Calculations on O_F in AsF6Li (R-3) (at the allowed chemical potentials that minimize its formation energy) with r2SCAN with HSE06 band edges yield a formation energy at the VBM for charge state +1 of -0.03 eV, a formation energy at the VBM for charge state 0 of 1.90 eV and a formation energy at the VBM for charge state -1 of 6.87 eV.

With r²SCAN, we obtain for a pyrite-type CuTe2(100) slab (Te termination above Cu) a γ_surf of 0.2 J m⁻².

Calculations on a rocksaline MgMoN2(10-10) slab (Mo (out of MoN2) termination above 2 N (out of MoN2) and 2 Mg, from the bulk band edges) with r²SCAN yield an electron affinity of 2.2 eV.

Calculations on Cr_Si in beta-CSi (at the allowed chemical potentials that minimize its formation energy) with r2SCAN with HSE06 band edges yield a defect formation energy E^f for a mid-gap Fermi level of 1.81 eV.

Calculations on the (100) surface of Mn-Co-Al compound MnCoAl12 (Amm2) (CoAl2 termination above Al and, on the other side, Al termination above 2 Al) with r²SCAN yield a mean E_surf of 1.39 J m⁻² and a half the trace of the mean surface stress tensor (tensile positive) of 1.5 N/m.

With r2SCAN+rVV10 with HSE06 band edges, we obtain for Al_Zn in MoO6TeZn (P21212) (remark: further charges may be stable) a N_unpaired (q = +1) of 0.00 and a N_unpaired (q = 0) of 1.

With r²SCAN, we obtain for a random alloy of Sc3.875Al0.125C3 (I-43d) a ΔH_f of -0.6 eV atom⁻¹.

With r2SCAN+rVV10, we obtain for the uranium hafnium selenide UHfSe4 (C2/m) a net magnetic moment of the monolayer of 2 μB per formula unit, a single-layer thickness (outermost atoms, center to center) of 3.11 Å, a relaxation strain of the exfoliated layer of 0.0 %, a centre-to-centre layer separation in the crystal of 6.18 Å and a closest interlayer contact distance of 3.77 Å.

Calculations on the (10-14) surface of strontium calcium oxide SrCaO2 (R-3m) (SrCaO2 termination above SrCaO2) with r²SCAN yield a γ_surf of 0.7 J m⁻².

With r²SCAN, we obtain for a BBaLaS4(10-1) slab (P21/m) (La termination above 2 S) a half the trace of the surface stress tensor (tensile positive) of 0.5 N/m.

Calculations on the (101) surface of barium nickel phosphide BaNi2P2 (I4/mmm) (half a plane of Ba termination above Ni) with r²SCAN yield a γ_surf of 0.8 J m⁻².

Calculations on Br_S in Al4P6S18 (C2) (4c position, (x, y, z) = (0.08, 0.02, 0.76)) with r2SCAN+rVV10 with HSE06 band edges yield a (0/+1) donor level above the valence band of 1.92 eV, a (0/+1) donor level below the conduction band of 1.29 eV, a (-1/0) acceptor level above the valence band of 2.07 eV and a (-1/0) acceptor level below the conduction band of 1.13 eV.

Calculations on N_O-Y_Hf in hafnon (HfO4Si) with HSE06 (remark: the host may rearrange around N_O–Y_Hf(+1)) yield a (0/+1) donor level above the valence band of 1.52 eV and a (0/+1) donor level below the conduction band of 5.72 eV.

With r²SCAN, we obtain for the (11-21) surface of La-Au-In compound LaAuIn (P-62m) (2 Au termination above 2 La) a work function φ of 3.2 eV.

With r²SCAN, we obtain for a BaC2CaO6(11-22) slab (P321) (O termination above O, O and Ba3C2O4, from the bulk band edges) an electron affinity of 0.9 eV.

With r²SCAN, we obtain for the (101) surface of thorium germanide Th2Ge (I4/mcm) (Th termination above Ge) an outward relaxation of surface Th atoms relative to the slab center of -0.19 Å.

With r2SCAN with HSE06 band edges, we obtain for C_O in strontium beryllium oxide SrBe3O4 (P-62c) (2d (2/3, 1/3, z) with z = 0.25) (remark: further charges may be stable) a (0/+1) donor level above the valence band of 2.13 eV, a (0/+1) donor level below the conduction band of 3.59 eV, a (-1/0) acceptor level above the valence band of 3.93 eV, a (-1/0) acceptor level below the conduction band of 1.80 eV, a (-2/-1) double acceptor level above the valence band of 4.98 eV and a (-2/-1) double acceptor level below the conduction band of 0.75 eV.

With HSE06, we obtain for Ge_Y-v_O in C-type O3Y2 (remark: some electrons of Ge_Y(-2) may be the host's own) a complex binding energy for (Ge_Y–v_O)′′ from Ge_Y′′ + v_O^{×} (energy released on pairing) of 1.64 eV.

With r2SCAN+rVV10 with HSE06 band edges, we obtain for P_S in rock-salt BaS (Fm-3m) (remark: further charges may be stable) a N_unpaired (q = +3) of 0.00, a N_unpaired (q = 0) of 1 and a N_unpaired (q = -1) of 0.00.

Calculations on Se_P in calcium aluminum phosphide Ca5Al2P6 (Pbam) (site multiplicity 4, Wyckoff letter h, frac. coords 0.16 0.1 0.5) with DD-RSH-CAM (remark: further charges may be stable) yield a (-1/+1) transition level above the valence band of 0.93 eV and a (-1/+1) transition level below the conduction band of 0.36 eV.

Calculations on NiTeSe2 (P21) with HSE06 yield a calculated bandgap in the monolayer limit of 1.75 eV.

Calculations on Cl6F2Ir (P21/c) with r2SCAN+rVV10 yield a centre-to-centre layer separation in the crystal of 4.33 Å and a closest interlayer contact distance of 3.09 Å.

With PBE0, we obtain for v_O-H_i in cubic O3Sc2 (Ia-3) (remark: the atom fills the vacancy) a (+1/+3) transition level above the valence band of 2.56 eV, a (0/+1) donor level above the valence band of 5.51 eV and a (-1/0) acceptor level above the valence band of 5.52 eV.

Calculations on the (100) surface of lanthanum magnesium germanide La4Mg7Ge6 (C2/m) (half a plane of Mg termination above Mg and Mg) with r²SCAN yield a γ_surf of 0.9 J m⁻².